First-principles data

With DFT (PBEsol), we obtain for Co$_{2}$PtNi$_{2}$ in R3m (+2.4% isotropic strain within the (11$\bar{2}$0) plane) a net magnetic moment μ of 0.99 μ_B/atom.